First-principles data

When a sulfur substitutional on selenium (site 3 of 4) in Pb2SnSe3 (space group P2/m) (sublattice concentration 1/12) is calculated with DFT (PBEsol), the unit-cell edge length a is 6.066 Å, the b is 6.021 Å, the unit-cell edge length c is 9.586 Å, the mean distance between the dopant and its 6 nearest neighbours is 2.986 Å and the relative change in mean atomic volume is -0.272 %.